Computed values

crystal & theory & remark & result \\
\hline
interface of GaSb with Al$_{0.3125}$In$_{0.6875}$As, pseudomorphic on GaSb(001) & HSE06+SOC & - & electron barrier from the first layer into the second -0.494 eV; hole barrier from the first layer into the second 0.609 eV; calculated first layer's gap 0.589 eV; calculated second layer's gap 0.704 eV \\
AlP/In0.3125Ga0.6875P on Al0.125Ga0.875P(001) & HSE06+SOC & - & electron barrier from the first layer into the second 0.495 eV; hole barrier from the first layer into the second -0.721 eV; calculated first layer's gap 2.21 eV; calculated second layer's gap 1.98 eV \\
interface of Pb$_{0.5}$Ba$_{0.5}$HfO$_{3}$ with Ba$_{0.5}$Pb$_{0.5}$Hf$_{0.5}$Ti$_{0.5}$O$_{3}$, pseudomorphic on BiIn$_{0.75}$Lu$_{0.25}$O$_{3}$(001) & a dielectric-dependent hybrid+SOC & this method failed a lab check: barrier for electrons & electron barrier from the first layer into the second -0.897 eV \\
interface of Ge$_{0.15625}$Si$_{0.84375}$ with Ge$_{0.09375}$Si$_{0.90625}$, pseudomorphic on Ge(110) & HSE06+SOC & - & electron barrier from the first layer into the second -0.0434 eV; hole barrier from the first layer into the second 0.0243 eV; calculated first layer's gap 0.830 eV; calculated second layer's gap 0.811 eV \\
interface of InAs$_{0.1875}$P$_{0.6875}$Sb$_{0.125}$ with InAs, pseudomorphic on AlP$_{0.3125}$Sb$_{0.6875}$(001) & HSE06+SOC & - & electron barrier from the first layer into the second -0.293 eV; hole barrier from the first layer into the second -0.143 eV; calculated first layer's gap 0.754 eV; calculated second layer's gap 0.318 eV \\
interface of Al$_{0.375}$In$_{0.625}$P with Al$_{0.5625}$In$_{0.4375}$As, pseudomorphic on GaP$_{0.5}$Sb$_{0.5}$(001) & HSE06+SOC & - & electron barrier from the first layer into the second -0.152 eV; hole barrier from the first layer into the second -0.387 eV; calculated first layer's gap 2.16 eV; calculated second layer's gap 1.63 eV \\
interface of Zn$_{0.6875}$Hg$_{0.3125}$Se with MgTe$_{0.375}$S$_{0.625}$, pseudomorphic on InP(001) & HSE06+SOC & - & electron barrier from the first layer into the second 1.41 eV; hole barrier from the first layer into the second 0.112 eV; calculated first layer's gap 1.21 eV; calculated second layer's gap 2.73 eV \\
interface of GaAs with In$_{0.25}$Ga$_{0.75}$As$_{0.625}$P$_{0.375}$, pseudomorphic on GaAs(001) & HSE06+SOC & - & electron barrier from the first layer into the second -0.0282 eV; hole barrier from the first layer into the second 0.104 eV; calculated first layer's gap 1.30 eV; calculated second layer's gap 1.38 eV \\
interface of Al$_{0.375}$In$_{0.625}$As with Al$_{0.6875}$Ga$_{0.3125}$As$_{0.5625}$Sb$_{0.4375}$, pseudomorphic on InP(001) & HSE06+SOC & - & electron barrier from the first layer into the second 0.627 eV; hole barrier from the first layer into the second -0.250 eV; calculated first layer's gap 1.15 eV; calculated second layer's gap 1.53 eV \\
interface of Ga$_{0.5625}$In$_{0.4375}$As with In$_{0.4375}$Al$_{0.4375}$Ga$_{0.125}$As, pseudomorphic on InP(001) & HSE06+SOC & - & electron barrier from the first layer into the second 0.429 eV; hole barrier from the first layer into the second 0.236 eV; calculated first layer's gap 0.627 eV; calculated second layer's gap 1.29 eV \\
interface of β-AlGaO$_{3}$ with β-AlGa$_{0.75}$In$_{0.25}$O$_{3}$, pseudomorphic on β-Ga$_{2}$O$_{3}$(001) & a dielectric-dependent hybrid+SOC & - & electron barrier from the first layer into the second -0.376 eV; calculated first layer's gap 6.04 eV; calculated second layer's gap 5.71 eV \\
interface of ZnO with Zn$_{0.75}$Mg$_{0.25}$O, pseudomorphic on Cd$_{0.0625}$Zn$_{0.9375}$O(10$\bar{1}$0) & HSE06+SOC & - & electron barrier from the first layer into the second 0.319 eV; calculated first layer's gap 2.44 eV; calculated second layer's gap 2.97 eV \\
interface of Ga$_{0.5}$In$_{0.5}$P with Al$_{0.6875}$Ga$_{0.3125}$As$_{0.4375}$P$_{0.5625}$, pseudomorphic on GaAs$_{0.5}$P$_{0.5}$(001) & HSE06+SOC & - & electron barrier from the first layer into the second -0.180 eV; hole barrier from the first layer into the second 0.228 eV; calculated first layer's gap 2.00 eV; calculated second layer's gap 2.05 eV \\
interface of AlP$_{0.25}$As$_{0.75}$ with Ge, pseudomorphic on GaAs(110) & HSE06+SOC & this method failed a lab check: barrier for electrons & electron barrier from the first layer into the second 0.0702 eV \\
interface of ZnO with Zn$_{0.875}$Mg$_{0.125}$O, pseudomorphic on Cd$_{0.125}$Zn$_{0.875}$O(10$\bar{1}$0) & HSE06+SOC & - & electron barrier from the first layer into the second 0.159 eV; calculated first layer's gap 2.40 eV; calculated second layer's gap 2.65 eV \\
interface of AlSb$_{0.9375}$As$_{0.0625}$ with InSb$_{0.0625}$As$_{0.9375}$, pseudomorphic on GaSb(001) & HSE06+SOC & - & electron barrier from the first layer into the second -1.39 eV; hole barrier from the first layer into the second 0.0990 eV; calculated first layer's gap 1.50 eV; calculated second layer's gap 0.208 eV \\
interface of Ga$_{0.625}$In$_{0.375}$P with Al$_{0.625}$In$_{0.375}$P, pseudomorphic on GaAs(001) & HSE06+SOC & - & electron barrier from the first layer into the second -0.162 eV; hole barrier from the first layer into the second 0.352 eV; calculated first layer's gap 1.95 eV; calculated second layer's gap 2.14 eV \\
interface of Ge$_{0.90625}$Si$_{0.09375}$ with ZnS$_{0.625}$Se$_{0.1875}$Te$_{0.1875}$, pseudomorphic on GaAs(110) & HSE06+SOC & this method failed a lab check: barrier for electrons & electron barrier from the first layer into the second 0.0237 eV \\
In0.0625Ga0.9375As0.1875P0.8125/In0.4375Ga0.5625As0.1875P0.8125 on AlAs0.5P0.5(001) & HSE06+SOC & - & electron barrier from the first layer into the second -0.114 eV; hole barrier from the first layer into the second -0.0525 eV; calculated first layer's gap 1.96 eV; calculated second layer's gap 1.79 eV \\
InP/In0.875Ga0.125As0.3125P0.6875 on InP(001) & HSE06+SOC & - & electron barrier from the first layer into the second -0.141 eV; hole barrier from the first layer into the second -0.179 eV; calculated first layer's gap 1.38 eV; calculated second layer's gap 1.06 eV \\
interface of MgSe with MgTe$_{0.125}$Se$_{0.875}$, pseudomorphic on MgSe(001) & HSE06+SOC & - & electron barrier from the first layer into the second -0.00763 eV; hole barrier from the first layer into the second -0.446 eV; calculated first layer's gap 3.52 eV; calculated second layer's gap 3.07 eV \\
interface of Mg$_{0.5}$Hg$_{0.5}$Se with Cd$_{0.75}$Hg$_{0.25}$Se, pseudomorphic on ZnTe(001) & HSE06+SOC & - & electron barrier from the first layer into the second -0.266 eV; hole barrier from the first layer into the second -0.196 eV; calculated first layer's gap 1.37 eV; calculated second layer's gap 0.912 eV \\
interface of GaSb with In$_{0.375}$Al$_{0.625}$As$_{0.5625}$Sb$_{0.4375}$, pseudomorphic on GaSb(001) & HSE06+SOC & - & electron barrier from the first layer into the second 0.0253 eV; hole barrier from the first layer into the second 0.517 eV; calculated first layer's gap 0.589 eV; calculated second layer's gap 1.13 eV \\
Al0.25Ga0.75P0.75Sb0.25/Al0.9375Ga0.0625As0.3125P0.6875 on AlAs0.625P0.375(001) & HSE06+SOC & - & electron barrier from the first layer into the second -0.418 eV; hole barrier from the first layer into the second 0.846 eV; calculated first layer's gap 1.56 eV; calculated second layer's gap 1.99 eV \\